Simulation summary

r²SCAN+rVV10 gives the etch step *ZnBr + HBr(g) → *ZnBr-Br + H (on 1 O) (HBr splitting its H-Br bond; once the site has reacted with 1 HBr) on bare amorphous InGaZnO4 (at a site with one Zn that starts bonded to O at 1.95, O at 2.03, O at 2.04 and Br at 2.41 Å, 1.16 nm² cell) (remark: one patch of a glass that a learned potential made) a Zn–Br distance of the newly created bond at the product geometry of 2.35 Å.